Computed values

The S_O defect in α-ZnP2O6 (Wyckoff site 8f, x = 0.12, y = 0.07, z = 0.66, optimal growth conditions for forming this defect) was studied in r2SCAN with HSE06 band edges (remark: further charges may be stable), where its formation energy with Fermi level in mid gap equals 1.08 eV.

Within r2SCAN+U, the (010) surface of Ni3Fe4(PO4)6 in P-1 (half a plane of O termination above half a plane of O and FeO) is found to have a moment within spheres of topmost atoms (Fe) of 3.81 μB and a moment within spheres of topmost atoms (Ni) of 1.69 μB.

The (101) surface of AgBiP2S6 in P-1 (AgS2 termination above Bi, from the bulk band edges) was studied in r2SCAN+rVV10, where its electron affinity equals 4.61 eV.

PdCr3Te8 in R-3m was studied in r2SCAN+rVV10, where its exfoliation energy equals 23.2 meV/Å², its exfoliation energy equals 97 meV/atom, its exfoliation energy from a better stacking equals 26.5 meV/Å², its layer states at Fermi level equals 0.28 per eV per atom and its layer work function equals 5.35 eV.

Within r2SCAN with HSE06 band edges, Ca vacancy in CaY2S4 in Pnma (remark: further charges may be stable) is found to have a transition level above valence band (+2/-1) of 0.53 eV, a transition level below conduction band (+2/-1) of 1.94 eV, a transition level above valence band (-1/-2) of 0.79 eV and a transition level below conduction band (-1/-2) of 1.68 eV.

Within r2SCAN meta-GGA, the (101) surface of TmRuGe in Pnma (TmGe termination above Tm) is found to have a tensile surface stress averaged over directions of 1.2 N/m.

The (101) surface of Zr5Al3 in I4/mcm (Zr termination above Al) was studied in r2SCAN meta-GGA, where its tensile surface stress averaged over directions equals 0.8 N/m.

Interstitial Mn in β-Si3N4 in P63/m was studied in r2SCAN with HSE06 band edges, where its transition level below conduction band (+2/+1) equals 2.99 eV, its transition level above valence band (0/-3) equals 5.08 eV and its transition level below conduction band (0/-3) equals 0.69 eV.

An excess electron self-trapped as a small polaron in ordered MgBr0.5Cl1.5 in R-3m was studied in r2SCAN+rVV10 (remark: no self-trapped carrier was found), where its trapping energy equals 0.00 eV.

Within r2SCAN meta-GGA, the (001) surface of V7Ge in I4/mmm (2 V termination above 2 V and 2 V and, on the other side, VGe termination above 2 V) is found to have a mean surface energy of 1.97 J/m² and a mean tensile surface stress averaged over directions of 1.7 N/m.

The (01-12) surface of CaMn(CO3)2 in R-3 (half a plane of O termination above half a plane of C2O2, half a plane of O and CaMn, from the bulk band edges) was studied in HSE06 hybrid DFT, where its ionization potential equals 7.40 eV.

The (0001) surface of Fe3Co2Al3 in R3m (half a plane of Fe termination above Al, Co and Al) was studied in r2SCAN meta-GGA, where its work function equals 4.23 eV.

Within r2SCAN with HSE06 band edges, the O_i defect in orthorhombic Al2Mo3O12 is found to have a transition level above valence band (+1/0) of 1.20 eV, a transition level below conduction band (+1/0) of 4.08 eV, a transition level above valence band (0/-1) of 3.26 eV, a transition level below conduction band (0/-1) of 2.02 eV, a transition level above valence band (-1/-2) of 3.48 eV and a transition level below conduction band (-1/-2) of 1.80 eV.

S migration by the interstitial mechanism in BN in P63/mmc (hexagonal, charge 0) was studied in HSE06 hybrid DFT, where its migration barrier (within the (0 0 1) plane) equals 0.14 eV.

The (010) surface of Ba2HoInSe5 in Cmc21 (Se termination above InSe, from the bulk band edges) was studied in r2SCAN+rVV10 (remark: 4f levels left out), where its ionization potential equals 6.02 eV.

Within DD-RSH-CAM, the V_S defect in rhombohedral MoS2 (crystallographic site 3a located at 0, 0, 0.42) is found to have an emission width at 300 K (hole capture at charge -1) of 0.18 eV.

Interstitial S in Mg2CdS3 in Fdd2 was studied in r2SCAN with HSE06 band edges, where its zero phonon line (electron capture at charge +1) equals 2.92 eV, its relaxation energy (electron capture at charge +1) equals 0.48 eV, its mean phonon energy (electron capture at charge +1) equals 39 meV, its lower bound on the Huang Rhys factor (electron capture at charge +1) equals 12.3, its classical barrier to nonradiative capture (electron capture at charge +1) equals 3.15 eV and its emission peak if radiative (electron capture at charge +1) equals 2.45 eV.

Within r2SCAN+rVV10, the neutral V_Cl defect in PaCl4 in I41/amd (Cl-rich conditions) is found to have a formation energy of 3.43 eV.

Within HSE06 hybrid DFT, Al on Ca's site in Ca3Al2P4 in C2/c (site 4e at 0 0.1 0.25) is found to have a transition level above valence band (+1/0) of 1.31 eV, a transition level below conduction band (+1/0) of 0.62 eV, a transition level above valence band (0/-1) of 1.54 eV and a transition level below conduction band (0/-1) of 0.39 eV.

The (20-1) surface of NaTi5Se8 in C2/m (ending in half a plane of Na over Se) was studied in r2SCAN meta-GGA, where its moment within spheres of topmost atoms (Ti) equals 0.35 μB.

Within r2SCAN+rVV10, the (100) surface of ScTeSe4 in C2/m (ending in Se over Se and ScTe) is found to have a work function of 6.15 eV.

Within HSE06 hybrid DFT, the Li_i defect in PtS in P42/mmc is found to have a transition level above valence band (+1/0) of 1.63 eV and a transition level below conduction band (+1/0) of 0.02 eV.

Ti on Zr's site next to interstitial O in monoclinic ZrO2 in P21/c was studied in r2SCAN meta-GGA, where its metastable transition level above valence band (0/-1) equals 1.82 eV and its metastable transition level above valence band (-1/-2) equals 1.29 eV.

Within r2SCAN meta-GGA, the neutral V_O defect in BaCoOS in Cmcm (O-rich conditions) is found to have a formation energy of 4.64 eV.